First-principles data

We ran DFT (PBEsol) on a neutral vacant O site (Va_O) (site 2 of 2) in Na5NpO6 (C2/m) (36-atom cell) and found that its calculated largest eigenvalue gap in the neighborhood of the Fermi level is 1.065 eV and its calculated ε(lowest unoccupied) − ε(highest occupied) is 0.000 eV.

When a neutral Al-on-La antisite defect (Al_La) in La2Cu4AlSn3 (P-4m2) (30-atom cell) is calculated with HSE06 hybrid DFT, the density of states within about 0.4 eV of the Fermi energy is 0.307 states/eV per atom.

When a slab cut parallel to the (100) plane of BaPtAuBi2 (about 10 Å thick (on the ordered crystal's own axes), with Sb for the outermost Bi) is calculated with HSE12, the work function φ is 3.82 eV.

When a slab cut parallel to the (001) plane of Y5InTe4 (about 9 Å thick (on the ordered crystal's own axes), with Al for the outermost In) is calculated with DFT (PBEsol), the density of states within about 0.2 eV of the Fermi energy is 0.429 states/eV per atom.